Simulation summary

Calculations on BH3* dissociation to BH2* + H* on Cl/Ir(111) with 7.8 Cl atoms/nm² (supercell area of 1.03 nm²) with harmonic transition-state theory on optB88-vdW//rev-vdW-DF2 (remark: the same calculation in rev-vdW-DF2 missed its lab check on clean surfaces' barriers; the search may have missed a lower arrangement of the layer; any barrier to entering the layer is left out; the saddle is mainly another motion than the bond's breaking; further bonds break past the saddle) yield a log₁₀ of the reaction probability per gas-surface collision at 300 °C, without blocking by the layer of 0.0.